Simulation summary

| Crystal | Space group | Case | Functional | Remark | Result |
|---|---|---|---|---|---|
| strontium calcium hydride SrCaH4 | Pmn21, No. 31 | - | SCAN | - | calculated band gap 3.42 eV |
| titanium manganese boride Ti2MnB6 | R-3m, No. 166 | - | r2SCAN+rVV10 | doubtful | energy of mixing from MnB2 and TiB2 in the P6/mmm structure 60.39 meV/atom |
| MnPdGe | P-62m | (10-10) surface, 16.2 Å film | DFT-PBEsol | - | surface energy 1.60 J/m2 |
| KO3Br (11-20) surface | R3m, No. 160 | thickness t = 14.8 Å | DFT-PBEsol | - | ionization energy 6.47 eV |